Q: What does HSE06 ΔSCF on r2SCAN+rVV10 geometries give for an N atom (bonded to 2 C and Hf; one of 2 alike) of intact adsorbed Hf(NEtMe)4 on dried a-SiO₂ with strained, exposed Si atoms and 1.4 free OH groups per nm² (adsorbed at a surface density of 0.69 × 10¹⁴ per cm²) (remark: not checked against measurements; one small patch, and a learned potential made the glass; the surface is metastable, as it has a lower form; at best metastable, as a reacted form is lower)?
A: The nitrogen 1s core-level shift (CLS) from the N site with 2 C and one Hf as nearest neighbours in an isolated Hf(NEtMe)4 molecule is 0.31 eV.